First-principles data

With vdW-DF3-opt2, we obtain for Ir3Ge7-type Mo3Sb7 a ΔHf of 0.01 eV/atom. With HSE, we obtain for hydrogen substituting for nitrogen (H_N) in Si4N2O5 glass (remark: this method failed its lab check in oxides; a learned potential made the glass; HSE06 spreads holes too much in silica; the carrier often lies away from the defect) a standard deviation of the (0/-1) trap level above EV among sites of 0.53 eV. Calculations on Pt2CrAl [P4/mmm] with r²SCAN yield an EFG tensor eigenvalue Vzz for Pt of -12.8 ×10²¹ V/m² and a η of the EFG at Pt of 0.58. Calculations on GaNbO4 [Pnc2] with r²SCAN yield a √⟨u_a²⟩ of O at 298 K of 0.071 Å, an O rms displacement from equilibrium along b, ⟨u_b²⟩^(1/2), at 298 K of 0.074 Å and a u_rms of O along c at 298 K of 0.075 Å. With r2SCAN + SOC, we obtain for Mn2Ir [Pnma] an orbital moment μL of Ir for b-axis magnetisation of -0.035 μ_B and a local orbital moment on Ir for spin quantisation along the a axis of -0.012 μ_B. With r²SCAN, we obtain for ZrTiAgAu [P4mm] a size of the Au NMR quadrupolar coupling CQ of 227 MHz and a highest nuclear quadrupole resonance frequency of gold of 113 MHz. Calculations on Cu2InAlSe3S [P1] with r²SCAN yield a √⟨u_a²⟩ of Al at 298 K of 0.099 Å, an Al rms displacement from equilibrium along b, ⟨u_b²⟩^(1/2), at 298 K of 0.099 Å, a u_rms of Al along c at 298 K of 0.097 Å, a √⟨u_a²⟩ of Se at 298 K of 0.099 Å, a Se rms displacement from equilibrium along b, ⟨u_b²⟩^(1/2), at 298 K of 0.097 Å and a u_rms of Se along c at 298 K of 0.101 Å. Calculations on FePd2Cu2 [C2/m] with r2SCAN + SOC yield an orbital magnetic moment of iron with spins along [0.98 0 1] of 0.058 μ_B, an orbital magnetic moment of palladium with spins along [0.98 0 1] of 0.022 μ_B, an orbital magnetic moment of copper with spins along [0.98 0 1] of 0.003 μ_B, an orbital moment μL of Fe for b-axis magnetisation of 0.056 μ_B and an orbital moment μL of Pd for b-axis magnetisation of 0.020 μ_B. With r2SCAN + SOC, we obtain for LaS2 [Pnma] (remark: The undoped crystal's own electrons and holes change the coefficient by 10 μV/K or more up to 10¹⁸ per cm³ at 900 K, and the second set's often at heavier doping and lower temperature too. Those values hang on the gap, and on giving electrons and holes the same relaxation time. r2SCAN usually makes a gap too narrow. HSE06 gives these bands a gap of 1.30 eV) an undoped conductivity σ along lattice vector b divided by scattering time τ at 900 K of 0.016 ×10¹⁸ per Ω m s. With r2SCAN + SOC, we obtain for Ti4SnSe8 [R-3m] a magneto-crystalline anisotropy energy density K_MCA of -0.087 MJ/m³ and a magnetic anisotropy energy (MAE) of -0.043 meV per magnetic atom. With r2SCAN+rVV10, we obtain for Cs2TeCl6(111) covered by cubic C(111) a closest atomic contact across the interface of 3.27 Å. With r²SCAN, we obtain for LaAuZn2Al [Imm2] a size of the Au NMR quadrupolar coupling CQ of 96.1 MHz and a highest nuclear quadrupole resonance frequency of gold of 49.0 MHz. With HSE, we obtain for aluminum substituting for zirconium (Al_Zr) in Zr2SeS3 [C2/m] (site 4i at 0.25 0 0.12) (remark: further charges may be stable) an acceptor ionization energy (0/-) of 0.10 eV and an E_CBM - E(0/-) of 1.24 eV. Calculations on V2FeCo [P4/mmm] with r2SCAN + SOC yield an orbital moment per Fe atom (M ∥ c) of 0.033 μ_B and a local orbital moment on Fe for spin quantisation along the a axis of 0.034 μ_B. Calculations on NaScP2S6 [Fdd2] with r²SCAN yield a √⟨u_a²⟩ of Na at 298 K of 0.185 Å, a Na rms displacement from equilibrium along b, ⟨u_b²⟩^(1/2), at 298 K of 0.192 Å, a u_rms of Na along c at 298 K of 0.165 Å, a √⟨u_a²⟩ of Sc at 298 K of 0.144 Å, a Sc rms displacement from equilibrium along b, ⟨u_b²⟩^(1/2), at 298 K of 0.124 Å and a u_rms of Sc along c at 298 K of 0.107 Å. Calculations on a NiSi2(110) contact to 1L-BiOCl with r2SCAN+rVV10 with HSE06 band edges (remark: this method failed a lab check: a barrier's change between two contacts, against spectra) yield a Schottky barrier height for electrons of -0.183 eV.